Calculated properties

r²SCAN on r²SCAN+rVV10 geometries run on uncovered (100) face of copper, surface Cu atom (bonded to 8 Cu, and to 2 C of the adsorbate; 0.2 Å above the adsorbate-free surface's top heavy atom) beside intact adsorbed C2H4, 0.99 nm⁻² coverage finished: net Bader charge of the copper atom in the ground state = 0.16 e, atoms-in-molecules (AIM) charge on Cu with the core vacancy present and its charge counted = 0.62 e